- Ga-Zn-O in the amorphous phase (Ga:Zn at. ratio 5:1), 102 O atoms, undefected host, quenched structure no. 2: r2SCAN with semicore states (remark: such values missed their lab check; a learned potential made the glass) average magnitude of the ¹⁷O quadrupole coupling constant C_Q over all O atoms 4.91 MHz, mean absolute ¹⁷O quadrupolar coupling constant C_Q over the 3 sites coordinated by 2 metal atoms 5.16 MHz, mean absolute ¹⁷O quadrupolar coupling constant C_Q over the 89 sites coordinated by 3 metal atoms 5.12 MHz, mean absolute ¹⁷O quadrupolar coupling constant C_Q over the 10 sites coordinated by 4 metal atoms 2.96 MHz
- gaseous SnCl3(SMe2), name: trichloro(dimethyl sulfide)tin: ωB97M-V//ωB97X-D3(BJ) (remark: not checked against measurements) adiabatic ionization potential 6.69 eV
- In-Zn-O in the amorphous phase (In:Zn at. ratio 1:2), O atom (bonded to 3 In and 1 Zn; 3.21 Å from the defect) at an O vacancy holding two H (charge 0; as two H on metals; the missing O was bonded to 4 In; nearest metals In at 2.3 Å, In at 2.6 Å, In at 2.6 Å, In at 2.8 Å and Zn at 3.0 Å): HSE06 on r2SCAN geometries (remark: such values missed their lab check; a learned potential made the glass) C_Q(¹⁷O) 2.64 MHz
- H interstitial defect in a low-density amorphous InGaZnO<sub>4</sub> network (5.53 g cm⁻³): DD-PBE0 (remark: a learned potential made the glass; not checked against measurements) σ[ε(+1/-1)] across samples (lowest-energy site for each q, only the hydride for q = -1) 0.10 eV
- an isolated pair of neutral Ca and Re atoms, lowest electronic state found, relative to the separate atoms: scalar-relativistic LDA (remark: not checked against measurements) potential energy of interaction with the atoms 0.3 Å apart 8523.5 eV, potential energy of interaction with the atoms 0.35 Å apart 5692.6 eV, potential energy of interaction with the atoms 0.4 Å apart 3907.6 eV, potential energy of interaction with the atoms 0.45 Å apart 2736.3 eV, potential energy of interaction with the atoms 0.5 Å apart 1963.5 eV, potential energy of interaction with the atoms 0.6 Å apart 1081.3 eV
- (000-1)-oriented SiC (4H polytype) with one hydrogen atom bonded to each uppermost carbon atom, band of the C-H stretch of CH bonded to three Si (12 modes per cell), cell covering 1.0 square nanometres: r2SCAN+rVV10 harmonic freq. (intensity-weighted avg.) 2986 cm^-1, Morse-estimated fundamental ν<sub>01</sub> 2854 cm^-1, harmonic frequency ω of the deuterated analog (D for H) 2190 cm^-1
- bare alpha-Al<sub>2</sub>O<sub>3</sub> (0001), C atom (in C3H8N; bonded to 2 H, N and C) of the adsorbed product of the step Hf(NEtMe)4 → Hf(NEtMe)3* + NEtMe*, 0.73 nm⁻² coverage: HSE06 ΔSCF on r2SCAN+rVV10 geometries (remark: not checked against measurements; the product may have lower forms) C 1s chemical shift referenced to the carbon atom bonded to 2 H, N and C in the free tetrakis(ethylmethylamido)hafnium molecule -1.33 eV
- V_O near the SiO<sub>2</sub>/4H-SiC(11-20) interface, 2-coordinated site (all Si) in amorphous SiO<sub>2</sub>, 3.9 Å away from interface 1: r2SCAN (remark: one site in one model; a metastable level in HSE06; not converged with the cell's size; the same calculation in HSE06 missed its lab check) E<sub>t</sub> − E<sub>v</sub> (+2/+1), 4H-SiC 0.12 eV